Simulation summary

compound & symmetry & case & functional & remark & result \\
\hline
AgAuS & C2/c & - & PET-OMat-S+D3(BJ) (machine-learned potential) & - & cell volume per atom 22 Å3/atom \\
Mg2SnCdSe4 & C2/m & - & PET-MAD-S 1.6 (machine-learned potential) & - & modulus of rigidity (Hill average) 34.36 GPa; Hill-averaged Young's modulus 86.55 GPa; Poisson's ratio (Hill) 0.260; polycrystalline longitudinal sound velocity 4.423 km/s; isotropic aggregate V$_{S}$ 2.520 km/s; Θ$_{D}$ (elastic) 293.9 K \\
monoclinic O8 S1 Se1 Te2 & No. 8 & -0.5% axial strain in the [010] direction & GW (G0W0 from r2SCAN) & - & calculated E$_{g}$^dir 4.871 eV \\
monoclinic C2 I4 O2 Pt2 & No. 15 & 6 GPa & r2SCAN+D3(BJ) & - & harmonic mean of the directional hole effective masses 1.378 mₑ \\
orthorhombic O2 V1 & No. 42 & constrained to the TaO$_{2}$ lattice & SOGGA & - & magnetic moment 0.2 μB per atom \\
tetragonal Ag2 Sr1 Te2 & No. 139 & - & MACE-MPA-0 (machine-learned potential) & - & modulus of rigidity (Hill average) 8.63 GPa; Hill-averaged Young's modulus 24.07 GPa; relative energy E$_{rel}$ (reference: P$\bar{3}$m1 structure) 58.24 meV atom⁻¹; Poisson's ratio (Hill) 0.394; polycrystalline longitudinal sound velocity 2.760 km/s; isotropic aggregate V$_{S}$ 1.155 km/s \\
tetragonal Co1 Cu1 Y2 & No. 123 & - & r2SCAN+SOC & not the ground state & density of states within about 0.2 eV of the Fermi energy 0.621 states/eV per atom; largest atomic spin magnetic moment 1.480 Bohr magnetons; maximum absolute site-resolved orbital moment m$_{orb}$ 0.054 Bohr magnetons \\
rhombohedral Cl2 H1 K1 & No. 166 & - & r2SCAN & - & CBM effective mass 0.52 mₑ \\
orthorhombic Hf1 Ni4 Sc1 Si2 & No. 38 & - & r2SCAN & - & density of states within about 0.2 eV of the Fermi energy 0.458 states/eV per atom; modulus of rigidity (Hill average) 88.25 GPa; Hill-averaged Young's modulus 226.2 GPa; Poisson's ratio (Hill) 0.281; polycrystalline longitudinal sound velocity 6.039 km/s; isotropic aggregate V$_{S}$ 3.331 km/s \\
hexagonal C6 Hf1 Zr5 & No. 191 & - & SevenNet-0 (machine-learned potential) & - & incompressibility 231 GPa \\
tetragonal Al1 Ga1 Mn2 N1 & No. 123 & - & MACE-MPA-0 (machine-learned potential) & without LO-TO splitting & maximum zone-center phonon frequency (no LO-TO splitting) 728 cm^-1 \\
CdZnSSe & P63mc & - & HSE06+BSE & - & median optical excitation energy 5.218 eV \\
orthorhombic B1 P1 Ru2 Y1 & No. 63 & - & MACE-MPA-0 (machine-learned potential) & - & incompressibility 178 GPa \\
tetragonal Fe1 Ni2 Ti1 & No. 139 & constrained to the TiFePt$_{2}$ lattice & PBEsol+DMFT & - & max. long-lived d moment (PM state) 2.315 Bohr magnetons; maximum equal-time d-shell moment 2.605 Bohr magnetons \\
SrPdGa & P-62m & - & MS0 & - & cell volume per atom 22 Å3/atom \\
orthorhombic Ir3 O8 Ru1 & No. 71 & -2% (100) biaxial strain & vdW-DF & - & density of states within about 0.4 eV of the Fermi energy 0.493 states/eV per atom; strain energy per atom 12.34 meV atom⁻¹; mean in-plane stress (negative in compression) -9.191 GPa \\
hexagonal Bi2 Hf6 Sn1 & No. 189 & - & HSE06 & - & elastic stiffness constant C$_{33}$ 165.7 GPa; elastic stiffness constant C$_{44}$ 50.27 GPa; Poisson's ratio (Hill) 0.339; polycrystalline longitudinal sound velocity 3.651 km/s; isotropic aggregate V$_{S}$ 1.801 km/s; Θ$_{D}$ (elastic) 212.3 K \\
TaAs2 & C2/m & +2% biaxial strain in the (001) plane & PET-OMat-S+D3(BJ) (machine-learned potential) & - & cell volume per atom 18 Å3/atom \\
rhombohedral K1 Nd1 Se2 & No. 166 & - & PBEsol & - & cell volume per atom 30 Å3/atom \\
trigonal C6 Si3 Ta2 Ti1 & No. 156 & +1% (11$\bar{2}$0) biaxial strain & r2SCAN & - & strain energy per atom 3.176 meV atom⁻¹; mean in-plane stress (negative in compression) 4.204 GPa \\
rhombohedral Ga4 N3 P1 & No. 160 & - & PET-OMat-S (machine-learned potential) & - & formation enthalpy -0.3 eV/atom \\
tetragonal Mg4 Rb1 Sb3 & No. 123 & -1% axial strain in the [001] direction & HSE06 & - & CBM effective mass 0.36 mₑ \\
trigonal Al2 La1 O6 Sc1 & No. 164 & - & evGW0+BSE & doubtful & ground-state direct-exciton binding energy 0.752 eV; energy of the lowest optically active exciton 5.013 eV; strong-absorption edge at α = 10 × 10⁴ cm⁻¹ 4.942 eV; reflectance R at λ = 589 nm 10.70 %; real refractive index (589 nm) 1.972 \\
monoclinic Ga3 Ru2 Y2 & No. 12 & - & GAM & - & cell volume per atom 19 Å3/atom \\
CdRhF6 & P-31c & - & GAM & - & magnetic moment 0.1 μB per atom \\
orthorhombic Cr1 Cu3 & No. 59 & - & MS0 & - & magnetic moment 0.0 μB per atom \\
WReS2Te2 & Cm & at 6 GPa & HISS & doubtful: the result may owe much to the strain of another method's geometry & density of states within about 0.4 eV of the Fermi energy 0.106 states/eV per atom \\
tetragonal Ca2 O1 S1 & No. 122 & - & r2SCAN & - & CBM effective mass 0.37 mₑ \\
rhombohedral Hf2 N2 Zr1 & No. 160 & - & LDA & - & density of states within about 0.2 eV of the Fermi energy 0.458 states/eV per atom \\
monoclinic F1 Mn1 S5 & No. 5 & - & r2SCAN+rVV10 & - & density of states within about 0.2 eV of the Fermi energy 0.286 states/eV per atom; spin polarization near the Fermi level 29.07 %; largest atomic spin magnetic moment 3.938 Bohr magnetons \\
monoclinic Fe1 Si1 & No. 14 & - & MS2 & - & density of states within about 0.2 eV of the Fermi energy 0.409 states/eV per atom; spin polarization near the Fermi level -21.44 %; largest atomic spin magnetic moment 0.990 Bohr magnetons \\
monoclinic Hf1 Ni2 Si6 Ti1 Zr2 & No. 8 & - & PBEsol & - & formation enthalpy -0.5 eV/atom \\